Calculated properties

Within DFT-PBEsol, an ordered Ba$_{0.5}$Ca$_{0.5}$AuAs(11$\bar{2}$0) slab (space group P$\bar{3}$m1) (6.7 Å slab) is found to have an electron work function of 3.8 eV. Hf$_{2}$TaMoSi$_{2}$ (space group Pmc2$_{1}$) was studied in SevenNet-l3i5 (machine-learned potential), where its bulk elastic modulus equals 171 GPa. Within PBEsol+U, the (010) surface of ZnTiO3 (space group Cmc21) (20.5 Å film) is found to have an ionization energy of 6.4 eV. ordered Sr$_{0.5}$Ca$_{0.5}$Se$_{1.5}$S$_{0.5}$ (space group Aem2) was studied in SevenNet-l3i5 (machine-learned potential), where its shear sound speed (polycrystalline) equals 2.224 km s⁻¹ and its θ$_{D}$ from elastic constants equals 250.9 K. a Pd$_{5}$Te(1 0 0) slab (space group Cmmm) (8.1 Å slab) was studied in DFT-r2SCAN, where its mean nearest-neighbour distance equals 2.701 Å, its slab thickness d between the centres of the outermost atoms equals 6.266 Å and its minimum interatomic distance equals 2.655 Å. Within PBEsol+DMFT, the point defect Zr$_{Nb}$ in L12 NbRu$_{3}$ (space group Pm$\bar{3}$m) (Zr doping level: 25%) is found to have a largest paramagnetic-state d-shell local moment at long times of 0.151 Bohr magnetons and a maximum equal-time d-shell moment of 1.704 Bohr magnetons. Within PET-OMAD-S (machine-learned potential), a neutral H interstitial in Ga6NP2As3 (space group C2) (36-atom cell, from the pure elements) is found to have an energy of formation of 0.1 eV. a BaPt$_{2}$GeBi(0 1 0) slab (space group P2$_{1}$/m) (7.0 Å slab) was studied in PET-OMat-S (machine-learned potential), where its surface energy per unit area equals 0.6 J/m^2. When bulk BaO (NaCl structure, Fm-3m) is measured, the band gap is 3.98 eV (2 K, direct, at X). Within DFT-HSE06, a barium monoxide(10$\bar{1}$0) slab (space group P6$_{3}$/mmc) (3.9 Å slab) is found to have a calculated E$_{gap}$ of 2.8 eV. Within DFT-PBEsol, the point defect Pt$_{i}^{×}$ in Ba$_{6}$PtAu$_{2}$Zn (space group R3) (30-atom host supercell) is found to have an electronic DOS in a window of about ±0.4 eV centered on the Fermi energy of 0.719 states/eV per atom. Within rev-vdW-DF2, the (110) surface of ZrCu2Ga (space group Fm-3m) (4.3 Å film) (remark: doubtful: it includes the strain energy of another functional's geometry) is found to have a surface energy per unit area of 1.6 J/m^2. A 2D sheet of ordered W$_{0.5}$Mo$_{0.5}$SeTe (space group Cm) (2-layer) was studied in rVV10 (remark: doubtful), where its ionization energy equals 5.0 eV. The point defect Va$_{Ti}^{×}$ (next to 1 F and 5 O) in Pb$_{2}$Ti$_{4}$O$_{9}$F$_{2}$ (space group C2/m) (34-site supercell, all Δμ = 0 relative to the elemental phases) was studied in r2SCAN+rVV10, where its energy of formation equals 15.1 eV. Within DFT-r2SCAN, a MoPt$_{2}$Ag(1 1 0) slab (space group P4/mmm) (3.9 Å slab) is found to have a surface energy per unit area of 2.1 J/m^2. Within DFT-r2SCAN, the point defect K$_{i}^{×}$ in KMnSbCl$_{6}$ (space group P312) (27-atom host supercell) is found to have a net spin magnetic moment per cell of 14 Bohr magnetons and a highest spin magnetic moment among all atomic sites of 4.510 Bohr magnetons. Within DFT-r2SCAN, a Zr$_{2}$NiZn$_{3}$(10$\bar{1}$0) slab (space group P6$_{3}$/mmc) (8.8 Å slab) is found to have an electronic DOS in a window of about ±0.2 eV centered on the Fermi energy of 0.639 states/eV per atom, a spin polarisation near the Fermi level of 4.89 % and a highest spin magnetic moment among all atomic sites of 0.764 Bohr magnetons.